We ran r²SCAN on a Ga atom (neighbours O at 1.91, 1.92, 1.94 and 2.08 Å; H at 1.65 Å; nearest metal In at 3.15 Å; 1.65 Å from the defect) at an O vacancy holding one H (charge -1; as H on metal; the missing O was bonded to 1 In and 2 Ga; nearest metals Ga at 1.8 Å, Ga at 2.0 Å, In at 2.4 Å, Ga at 2.8 Å and In at 3.1 Å) in indium gallium oxide (amorphous, 2 In per 1 Ga) (remark: not checked against measurements; a learned potential made the glass; it may ionize in a larger cell; metals trap two of the electrons, and in HSE06 such forms are almost never as stable as charge +1; without the cell's charged background, about 0.2 eV higher per unit of positive charge; with the core hole its sign may differ) and found that its initial-state Ga 1s binding-energy shift (relative to its element's mean in the defect-free film) is -0.04 eV and its initial-state Ga 1s binding-energy shift (relative to the same atom without the defect) is 0.30 eV.

When a Ge dangling bond with three Ge back-bonds in the near-interface region of Ge(001) covered by SiO<sub>2</sub> (1.1 Å into the Ge from interface 2, total charge 0, reaction: Ge• + H2O → Ge-OH + H) is calculated with HISS (remark: one path at one site in one model; the released atom ends up bonded, not free; a higher saddle may be missing; not checked against measurements), the energy of the transition state relative to the neutral dangling bond alone and H2O in the gas is 1.52 eV.

We ran r2SCAN ΔSCF on HSE06 geometries on a Si atom (bonded to 1 H at 1.50 Å, 2 Si at 2.34 to 2.35 Å and 1 Ge at 2.40 Å; bonded to the added H; 1.5 Å into the Si0.75Ge0.25 from the Si0.75Ge0.25/SiO2 interface at the channel's upper face) at a Si vacancy with added 3 H (charge -1; 3.2 Å into the Si0.75Ge0.25 from the Si0.75Ge0.25/SiO2 interface at the channel's upper face) in a stack of HfO2/SiO2 on Si0.75Ge0.25(001) strained to Si (remark: atoms' shifts narrowly missed their lab check; one small model of the interface; the alloy is an ordered stand-in; the frozen core made Si's shifts 12% too large in test molecules) and found that its core-level Si 2p binding-energy shift (relative to the mean line inside the Si0.75Ge0.25 without the defect) is -0.56 eV.

We ran ωB97M-V/C-PCM//B3LYP-D4 on the aqueous cleavage of the Si-H bond of SiH2(OH)-H by F⁻ (3 further explicit waters, etchant at 1 mol/L, associative path) (remark: this method missed its lab check) and found that its Gibbs energy of the reactant complex relative to the separated reactants (25 °C) is 16.5 kJ/mol, its Gibbs energy of the first transition state relative to the separated reactants (Si-F forms, 25 °C) is 36.3 kJ/mol, its Gibbs energy of the first intermediate relative to the separated reactants (adduct, 25 °C) is 21.3 kJ/mol, its Gibbs energy of the second intermediate relative to the separated reactants (with the bond broken and a new group on the center, 25 °C) is 66.9 kJ/mol, its Gibbs energy of the third transition state relative to the separated reactants (H transfer, 25 °C) is 76.5 kJ/mol and its Gibbs energy of the product complex relative to the separated reactants (25 °C) is -56.0 kJ/mol.

We ran DD-RSH-CAM on a Ba-for-Hf substitution (Ba<sub>Hf</sub>) in Hf1 O4 Zr1 (Cmmm, orthorhombic) (remark: the carriers may be the host's own; a charge may not be stable) and found that its transition level above valence band (+2/+1) is 1.34 eV and its transition level below conduction band (+2/+1) is 5.18 eV.

We ran RPBE//rev-vdW-DF2 on the reaction Ru(acac)2(CO)2* → Ru(acac)2(CO)* + CO* on Al/Ru-terminated RuAl(110) (acac: acetylacetonate) (remark: the reactant is unbound in this method, so this means little) and found that its activation barrier from the adsorbed reactant is 0.10 eV.

When Hf(HF)(NH)F* → Hf(NH)F* + HF* on Hf/N-terminated HfN(100) is calculated with harmonic transition-state theory on RPBE//rev-vdW-DF2 (remark: freeing the products takes more than this barrier; a reactant or product has no intact minimum), the log10 of the forward rate constant in s⁻¹ (200 °C) is 11.1, the log10 of the forward rate constant in s⁻¹ (300 °C) is 11.4 and the log10 of the forward rate constant in s⁻¹ (400 °C) is 11.6.

When the H-O pair (H<sub>i</sub>–O<sub>i</sub>) in monoclinic HfO<sub>2</sub> (total magnetic moment 1 μB for q = 0 and 0 μB for q = -1) is calculated with r²SCAN (remark: one charge is never the lowest (negative U); such values missed their lab check), the effective phonon energy (charge 0, along the 0/-1 configuration coordinate) is 28 meV, the relaxation energy (charge -1, from the geometry of charge 0) is 1.56 eV, the Huang Rhys factor (charge -1, from the geometry of charge 0) is 46, the effective phonon energy (charge -1, along the 0/-1 configuration coordinate) is 30 meV and the emission width at 0 K (electron capture at charge 0) is 0.60 eV.